DFT results

half-Heusler NiMgSb
functional: r²SCAN
T_c using a Morel–Anderson pseudopotential μ* of 0.10: 0.00 K
T_c using a Morel–Anderson pseudopotential μ* of 0.16: 0.00 K

BaZnSn (space group P63/mmc)
functional: PBEsol + SOC
T_c using a Morel–Anderson pseudopotential μ* of 0.10: 0.00 K
T_c using a Morel–Anderson pseudopotential μ* of 0.16: 0.00 K

Sn3PdBa (space group I4mm)
functional: PBEsol + SOC
T_c using a Morel–Anderson pseudopotential μ* of 0.10: 0.13 K
T_c using a Morel–Anderson pseudopotential μ* of 0.16: 0.00 K

Pt2PdSr2 (space group Immm)
functional: r²SCAN
T_c using a Morel–Anderson pseudopotential μ* of 0.10: 0.11 K
T_c using a Morel–Anderson pseudopotential μ* of 0.16: 0.00 K

TiAsTe (space group Immm)
functional: r²SCAN
T_c using a Morel–Anderson pseudopotential μ* of 0.10: 0.00 K
T_c using a Morel–Anderson pseudopotential μ* of 0.16: 0.00 K

perovskite NiLiH3
functional: r²SCAN
T_c using a Morel–Anderson pseudopotential μ* of 0.10: 0.00 K
T_c using a Morel–Anderson pseudopotential μ* of 0.16: 0.00 K

InAg2Mg (space group Fm-3m)
functional: r²SCAN
T_c using a Morel–Anderson pseudopotential μ* of 0.10: 0.00 K
T_c using a Morel–Anderson pseudopotential μ* of 0.16: 0.00 K

Cu2RhZr (space group I4/mmm)
functional: r²SCAN
T_c using a Morel–Anderson pseudopotential μ* of 0.10: 0.00 K
T_c using a Morel–Anderson pseudopotential μ* of 0.16: 0.00 K